Computed values

According to r2SCAN, Tl3Sr2PaS6 (C2/m) has a r2SCAN gap without the coupling of 1.82 eV.
According to r2SCAN, Fr2Se2 (Immm) has a r2SCAN gap without the coupling of 1.41 eV.
According to r2SCAN, Sn2RhCoTa2 (Pm) has a r2SCAN gap without the coupling of 1.03 eV.
According to r2SCAN, ZnCd2AsI3 (Pm) has a r2SCAN gap without the coupling of 1.47 eV.